Computed values

crystal & symmetry & case & method & remark & result \\
\hline
In$_2$LaNi$_2$ & C2/m & - & DFT-r2SCAN & - & phonon-limited resistivity at 300 K 25.7 μΩ cm \\
AlFGeSr & P3m1 & (11$\bar{2}$0) surface plane & DFT-r2SCAN & - & surface energy 0.87 J/m2 \\
AlCl3 & C2/m & (111) surface & r2SCAN+rVV10 & - & surface energy 0.10 J/m2 \\
CNTi$_6$ & P$\bar{3}$1c & - & DFT-r2SCAN & - & energy of formation -0.78 eV/atom \\
double perovskite Ca$_2$InO$_6$Ta & - & - & DFT-r2SCAN & without LO-TO splitting & top optical phonon 794 cm-1 \\
N$_3$Sc$_4$Tl & P6$_3$/mmc & - & DFT-r2SCAN & - & shear modulus 102 GPa; Young's modulus 247 GPa \\
Mo$_2$O$_{11}$Ta$_2$ & R$\bar{3}$m & - & r2SCAN+D4 & - & bulk modulus 53 GPa \\
NbRhSi & Pnma & - & isotropic Eliashberg theory in r2SCAN & - & superconducting temperature by isotropic Eliashberg theory in r2SCAN, with any correction for spin-orbit coupling 0.0 K \\